First-principles data

Crystal	Symmetry	Method	Magnetic moment per atom [μB per atom]
ordered Cs0.5Li0.5CuS2	I-42m, #121	r2SCAN+rVV10	0.0
Ba3Al12S20	P21	DFT (r2SCAN)	0.0